Calculated properties

When thermal atomic layer deposition of CoSi from Co(CO)<sub>3</sub>(NO), followed by SiHCl<sub>3</sub> and then H<sub>2</sub>, on the mixed Co/Si-terminated CoSi(100) surface (doses: 10 Pa for 2 s then 100 Pa for 10 s then 100 Pa for 10 s, with 5 s purges) is calculated with a mean-field microkinetic model on r2SCAN+rVV10//rev-vdW-DF2 (worse than guessing on published processes) (remark: this model missed its lab check; growth from the precursor alone may be false; the model has no sink for the precursor's carbon, so any that stays limits growth; saturation is unsure, as dense layers rebuild the surface; the slab's lower magnetic state isn't used; unlimited, CVD-like growth from an endless supply of gas, with solid SiO2 favoured; the amount may depend on the film's assumed reach; the precursor alone deposits more if its residues can form a compound), the net Co loading per cycle at T = 400 °C is 190 atoms/nm² and the net Si loading per cycle at T = 400 °C is 190 atoms/nm².